Calculated properties

GaLuO3 (P63cm); an optimally tuned hybrid (PBE-based, with a spin-orbit correction); offset of the lowest direct gap above the band gap, calculated with the optimally tuned hybrid 0.03 eV
ZrAg2TeO6 (R-3); an optimally tuned hybrid (PBE-based, with a spin-orbit correction); offset of the lowest direct gap above the band gap, calculated with the optimally tuned hybrid 0.07 eV
thortveitite-type yttrium pyrosilicate; an optimally tuned hybrid (PBE-based, with a spin-orbit correction); offset of the lowest direct gap above the band gap, calculated with the optimally tuned hybrid 0.00 eV
AgAsO3 (R-3); an optimally tuned hybrid (PBE-based, with a spin-orbit correction); offset of the lowest direct gap above the band gap, calculated with the optimally tuned hybrid 0.00 eV
Cd4TeSe3 (P-43m); an optimally tuned hybrid (PBE-based, with a spin-orbit correction); offset of the lowest direct gap above the band gap, calculated with the optimally tuned hybrid 0.00 eV
Ruddlesden-Popper Ba2SnO4 (I4/mmm); an optimally tuned hybrid (PBE-based, with a spin-orbit correction); offset of the lowest direct gap above the band gap, calculated with the optimally tuned hybrid 0.31 eV
strontium gallate (SrGa2O4) (P21/c); an optimally tuned hybrid (PBE-based, with a spin-orbit correction); offset of the lowest direct gap above the band gap, calculated with the optimally tuned hybrid 0.00 eV
Mg6Se5S (C2/m); an optimally tuned hybrid (PBE-based, with a spin-orbit correction); offset of the lowest direct gap above the band gap, calculated with the optimally tuned hybrid 0.24 eV